First-principles data

* H/Ru(0001) (θ = 1 ML, fcc hollows), reaction MoOCl4 → MoCl4* + O*, 1.01 nm² surface unit cell, gas-phase pressure of 10 Pa: transition-state theory on r2SCAN+rVV10 (remark: this method missed its lab check on sticking probabilities; another reaction may be faster; crowded by its periodic images; the adsorbed molecule is an ion; with estimated vibrations) lg(A/s⁻¹) for the forward reaction of the adsorbed reactant, T = 250 °C 12.6, log10 of the rate constant from the adsorbed state in s⁻¹ at 250 °C -4.0
* a-HfO2 with a surface OH coverage of 6.7 per nm², tris(methylcyclopentadienyl)yttrium adsorbed, supercell area of 1.19 nm²: transition-state theory on optB88-vdW//r2SCAN+rVV10 (remark: not checked against measurements; crowded by its periodic images; one patch of a glass that a learned potential made) E_a(molecular desorption, 250 °C) in the Arrhenius rate law 1.53 eV, log10 of the molecular desorption rate constant in s⁻¹ at 150 °C 1.5, log10 of the molecular desorption rate constant in s⁻¹ at 250 °C 5.0, log10 of the molecular desorption rate constant in s⁻¹ at 350 °C 7.3, log10 of the molecular desorption rate constant in s⁻¹ at 450 °C 9.0
* clean (111) surface of copper, reaction [C6H12BO2]* + HfCl4 → Cl* + [C6H12BO2]HfCl3* at a full inhibitor layer of pinacolborane (bound by HBpin → BC6H12O2* + ½ H2; 2.7 per nm²), 1.48 nm² surface unit cell, gas-phase pressure of 10 Pa: transition-state theory on rev-vdW-DF2//r2SCAN+rVV10 (remark: not checked against measurements; from a constrained structure, not a true saddle; the product can fall back, so it assumes a further step that takes 1 s; the top may be a constrained point on the way into the layer; with estimated vibrations) log10 of net reaction events per site per second at 150 °C, disregarding competing reactions -21.2, log10 of net reaction events per site per second at 250 °C, disregarding competing reactions -19.6, log10 of net reaction events per site per second at 350 °C, disregarding competing reactions -18.5
* O-precovered Mo(110) (θ = 0.5 ML, threefold hollows, 2×1 structure), tricarbonyl(trimethylenemethane)ruthenium adsorbed on a full inhibitor layer of aniline (bound by aniline → C6H6N* + ½ H2; 3.9 per nm²), less one molecule per cell,, 1.82 nm² surface unit cell, gas-phase pressure of 10 Pa: transition-state theory on optB88-vdW//r2SCAN+rVV10 (remark: not checked against measurements; with estimated vibrations) log10 of the equilibrium fractional coverage of the molecular (non-dissociated) precursor state at 250 °C, ignoring its reactions -7.3
* clean tetragonal W2N(001) with a β-Mo2N-type structure, reaction HfCl4 → HfCl3* + Cl* at a full inhibitor layer of (dimethylamino)trimethylsilane (bound by SiMe3(NMe2) → SiC5H14N* + ½ H2; 2.0 per nm²), less one molecule per cell,, 1.46 nm² surface unit cell, gas-phase pressure of 10 Pa: transition-state theory on rev-vdW-DF2//r2SCAN+rVV10 (remark: not checked against measurements; its electronic state is in doubt; the slab has a lower form; with estimated vibrations) activation energy for reaction out of the adsorbed state from the Arrhenius equation at 250 °C 0.40 eV, log10 of the rate constant from the adsorbed state in s⁻¹ at 250 °C 9.3, log10 k_r (reverse reaction, k_r in s⁻¹) at 250 °C 11.6, log10 of the one-way (forward) rate per site in s⁻¹ at 250 °C, with no reverse reaction 4.1
* Si0.5Ge0.5(100)-(2×1) with the dangling bond of each dimer atom saturated by one H, reaction PH2(tBu) → PH2* + tBu* (opening one of the surface's Si-Ge bonds; PH2(tBu) = (tert-butyl)phosphine), supercell area of 1.22 nm²: rev-vdW-DF2//r2SCAN+rVV10 (remark: not checked against measurements; one random arrangement of the alloy) reaction energy to the adsorbed products relative to the separated reactants (annealed surface) -0.16 eV
* bare W(110), reaction Hf(MeCp)2Me2 → Hf(MeCp)Me2* + MeCp* (Hf(MeCp)2Me2 = dimethylbis(methylcyclopentadienyl)hafnium) at a full inhibitor layer of acetic acid (bound by AcOH → C2H3O2* + ½ H2; 7.4 per nm²), less one molecule per cell,, 1.48 nm² cell, gas at 10 Pa: transition-state theory on r2SCAN+rVV10 (remark: not checked against measurements; a surface atom is drawn up, over an unknown barrier; from a constrained structure, not a true saddle; its electronic state is in doubt; the inhibitors move aside, over an unknown barrier; with estimated vibrations) lg(A/s⁻¹) for the forward reaction of the adsorbed reactant, T = 250 °C 11.3, log10 of the rate constant from the adsorbed state in s⁻¹ at 250 °C -50.5
* bare Cu(111) surface against an AlN(0001) surface with mixed NH2/NH3 termination, three NH2 for every NH3 on the top Al atoms, initial uptake of (cyclopentadienyl)trimethoxohafnium with no inhibitor, partial pressure of the precursor: 10 Pa: transition-state theory on rev-vdW-DF2//r2SCAN+rVV10 (no better than guessing on published processes) (remark: this method missed its lab check on sticking probabilities; first steps on ideal surfaces, not a film's selectivity; this approach missed its lab check on selectivity; uptake on AlN may be too low) log10 of the relative uptake rate on Cu(111) versus AlN at 150 °C 11.0, log10 of the relative uptake rate on Cu(111) versus AlN at 250 °C 9.2
* a-WO3 with 4.1 OH/nm² (W native oxide model), H2O adsorbed on a full inhibitor layer of butylphosphonic acid (bound by BuPO3H2 + OH* → PC4H10O3* + H2O; 1.4 per nm²), 1.46 nm² surface unit cell, gas-phase pressure of 10 Pa: transition-state theory on HSE06-D3(BJ)//r2SCAN+rVV10 (remark: r2SCAN+rVV10 missed its lab check on layers' densities and losses; one patch of a glass that a learned potential made) log10 of the equilibrium fractional coverage of the molecular (non-dissociated) precursor state at 250 °C, ignoring its reactions -6.8
* β-Si3N4(0001) covered with Cl (6.0 nm⁻²) and NH (6.0 nm⁻²), HfCl4 adsorbed, supercell area of 1.50 nm²: r2SCAN+rVV10 Δμ per cell on adsorption (positive for positive end outward) 0.02 e Å, zero-point energy correction to the adsorption energy 0.01 eV, adsorption entropy from harmonic vibrational frequencies at 250 °C and 1 bar -157 J/(mol K)
* clean (111) surface of rhodium, tetrakis(dimethylamido)hafnium adsorbed on a full inhibitor layer of aniline (bound by aniline → C6H6N* + ½ H2; 3.0 per nm²), less one molecule per cell,, supercell area of 0.99 nm²: r2SCAN+rVV10 (remark: r2SCAN+rVV10's magnetism here may be an artefact) closest approach of the molecule's Hf to any inhibitor N atom 2.54 Å, z(Hf, precursor) − z(top heavy atom, undisturbed layer) 2.4 Å, sum of the Bader net atomic charges over the adsorbed molecule 0.13 e
* wurtzite CoO(0001) with 5.7 bridging OH per nm² (a model of native cobalt oxide), reaction C4H9S* → C4H8 + SH* at a full inhibitor layer of butanethiol (bound by BuSH + OH* → C4H9S* + H2O; 5.7 per nm²), supercell area of 1.40 nm²: rev-vdW-DF2//r2SCAN+rVV10 (remark: r2SCAN+rVV10 missed its lab check on layers' densities and losses; a structure isn't fully relaxed; this method nearly closes the oxide's gap) reaction energy excluding product desorption 0.97 eV, overall reaction energy to the desorbed, non-interacting products 1.14 eV, gaseous product desorption energy 0.17 eV
* a-SiO2 with a surface OH coverage of 4.1 per nm², reaction O-[C3H9Si]* + Ta(NtBu)(NMe2)3 → O-Ta(NtBu)(NMe2)2* + [C3H9Si]NMe2 (Ta(NtBu)(NMe2)3 = (tert-butylimido)tris(dimethylamido)tantalum) at a full inhibitor layer of (dimethylamino)trimethylsilane (bound by SiMe3(NMe2) + H* → SiC3H9* + C2H7N; 2.8 per nm²), less one molecule per cell,, supercell area of 1.45 nm²: r2SCAN+rVV10 (remark: not checked against measurements; one patch of a glass that a learned potential made; the slab has a lower form) energy of the adsorbed products relative to the separated reactants 0.54 eV, reaction energy including product desorption, relative to the separated reactants 0.16 eV
* model native oxide of Mo: a-MoO3, 4.1 OH nm⁻², bis(ethylcyclopentadienyl)ruthenium adsorbed on a full inhibitor layer of ethanol (bound by EtOH + OH* → C2H5O* + H2O; 3.4 per nm²), less one molecule per cell,, supercell area of 1.46 nm²: r2SCAN+rVV10 (remark: not checked against measurements; one patch of a glass that a learned potential made; the adsorbed precursor is ionized, so this holds only at about one per cell) molecular adsorption energy (negative if bound) -1.24 eV
* amorphous-like RuO2 layer on Ru(0001) with 3.8 surface OH per nm² (modelling Ru's native oxide), reaction MoCl5 → MoCl4* + Cl* at a full inhibitor layer of butanethiol (bound by BuSH + OH* → C4H9S* + H2O; 3.8 per nm²), less one molecule per cell,, 1.57 nm² surface unit cell, gas-phase pressure of 10 Pa: transition-state theory on r2SCAN+rVV10 (remark: not checked against measurements; from a constrained structure, not a true saddle; its electronic state is in doubt; one patch of a glass that a learned potential made; the adsorbed precursor is ionized, so this holds only at about one per cell; the reference layer relaxed to a lower form; the top may be a constrained point on the way into the layer; with estimated vibrations) lg(A/s⁻¹) for the forward reaction of the adsorbed reactant, T = 400 °C 12.2, log10 of the rate constant from the adsorbed state in s⁻¹ at 400 °C 10.3
* hydroxylated (-111) surface of monoclinic ZrO2, with 4.5 bridging OH groups per nm², (2,4-dimethylpentadienyl)(ethylcyclopentadienyl)ruthenium adsorbed, supercell area of 1.33 nm²: ωB97M-V//r2SCAN+rVV10 (remark: not checked against measurements) molecular adsorption energy (negative if bound) -1.15 eV
* TiN(111) + 1 ML O (next-layer N sites) + 1/3 ML H (on O), reaction O-H* + HfCl4 → O-HfCl3* + HCl at a full inhibitor layer of 3-hexyne (bound by hexyne + H* → C6H11*; 3.1 per nm²), 1.62 nm² surface unit cell, gas-phase pressure of 10 Pa: transition-state theory on optB88-vdW//r2SCAN+rVV10 (remark: not checked against measurements; from a constrained structure, not a true saddle; the separated products may be too high; the true top may be higher; with estimated vibrations) log10 of net reaction events per site per second at 150 °C, disregarding competing reactions -15.1, log10 of net reaction events per site per second at 250 °C, disregarding competing reactions -12.6, log10 of net reaction events per site per second at 350 °C, disregarding competing reactions -10.8
* bare TiC(100) slab, reaction [C4H9S]* + Hf(NMe2)4 → NMe2* + [C4H9S]Hf(NMe2)3 (Hf(NMe2)4 = tetrakis(dimethylamido)hafnium) at a full inhibitor layer of butanethiol (bound by BuSH → C4H9S* + H*; 2.5 per nm²), less one molecule per cell,, 1.21 nm² surface unit cell, gas-phase pressure of 10 Pa: transition-state theory on r2SCAN+rVV10 (remark: not checked against measurements; crowded by its periodic images; from a constrained structure, not a true saddle; the separated products may be too high; with estimated vibrations) log10 of net reaction events per site per second at 150 °C, disregarding competing reactions -13.5, log10 of net reaction events per site per second at 250 °C, disregarding competing reactions -6.9, log10 of net reaction events per site per second at 350 °C, disregarding competing reactions -4.0
* AlN(0001), with NH2 on three in four of the top Al atoms and NH3 on the rest, carrying the product of Mo(PhEt)2 → Mo(PhEt)* + PhEt, reaction Mo(PhEt)* + H2 → MoH(PhEt·H)*, supercell area of 1.00 nm²: HSE06-D3(BJ)//r2SCAN+rVV10 (remark: not checked against measurements; a higher saddle may lie on the way; a lower path may exist; its electronic state is in doubt; the adsorbed and transition states count from slightly different forms of the surface; the polar slab has an unscreened field; the precursor's own reaction is doubtful; the reference surface relaxed to a lower form) activation barrier relative to the adsorbed state 0.76 eV
* a-Al2O3 with 7.2 F/nm², reaction Hf(NEtMe)4 → Hf(NEtMe)3* + NEtMe* (Hf(NEtMe)4 = tetrakis(ethylmethylamido)hafnium), 2.22 nm² surface unit cell, gas-phase pressure of 10 Pa: transition-state theory on rev-vdW-DF2//r2SCAN+rVV10 (remark: this method missed its lab check on sticking probabilities; one patch of a glass that a learned potential made; the slab has a lower form) log10 k_r (reverse reaction, k_r in s⁻¹) at 250 °C -6.4, decadic logarithm of the reaction probability per incident molecule at 250 °C 0.0
* a-Ta2O5 with a surface OH coverage of 4.7 per nm², H2O adsorbed on a full inhibitor layer of ethanol (bound by EtOH + OH* → C2H5O* + H2O; 4.7 per nm²), supercell area of 1.27 nm²: rev-vdW-DF2//r2SCAN+rVV10 (remark: r2SCAN+rVV10 missed its lab check on layers' densities and losses; one patch of a glass that a learned potential made; the slab has a lower form) molecular adsorption energy (negative if bound) -0.60 eV
* O-Ru(EtCp)*-modified a-TiO2 (4.1 OH per square nanometre), the chemisorbed product of O-H* + Ru(EtCp)(NC4H4) → O-Ru(EtCp)* + pyrrole, reaction Ru(EtCp)* + H2 → RuH* + EtCpH, supercell area of 1.46 nm²: r2SCAN+rVV10 (remark: not checked against measurements; from a constrained structure, not a true saddle; one patch of a glass that a learned potential made) activation barrier relative to the adsorbed state 1.67 eV, apparent barrier (transition state vs. separated reactants) 1.39 eV
* hydroxylated rutile SnO2 (110) slab with 4.7 terminal OH/nm² and 4.7 bridging OH/nm², MoO2Cl2 adsorbed, supercell area of 1.29 nm²: transition-state theory on HSE06-D3(BJ)//r2SCAN+rVV10 (remark: not checked against measurements; sensitive to the slab's thickness) E_a(molecular desorption, 250 °C) in the Arrhenius rate law 1.05 eV, log10 of the molecular desorption rate constant in s⁻¹ at 150 °C 5.2, log10 of the molecular desorption rate constant in s⁻¹ at 250 °C 7.6, log10 of the molecular desorption rate constant in s⁻¹ at 350 °C 9.2, log10 of the molecular desorption rate constant in s⁻¹ at 450 °C 10.3
* hydroxylated wurtzite ZnO(0001) (5.6 bridging OH/nm²), reaction HfCp(NMe2)3 → Hf(C5H5)(NMe2)2* + NMe2* (HfCp(NMe2)3 = (cyclopentadienyl)tris(dimethylamido)hafnium), supercell area of 1.08 nm²: r2SCAN+rVV10 (remark: this method missed its lab check on barriers; a lower, reacted state exists; includes a rearrangement of the surface; the adsorbed molecule has a nearly broken bond; the polar slab has an unscreened field; the saddle may be that of another motion) activation barrier relative to the adsorbed state 0.72 eV
* bare NiAl(110) slab, reaction MoO2Cl2 → MoO2Cl* + Cl* at a full inhibitor layer of butanethiol (bound by BuSH → C4H9S* + ½ H2; 6.5 per nm²), supercell area of 0.92 nm²: r2SCAN+rVV10 (remark: not checked against measurements; a product has no bond to the surface, and might desorb; includes a rearrangement of the surface; the inhibitors move aside, over an unknown barrier) energy of the adsorbed products relative to the separated reactants -0.65 eV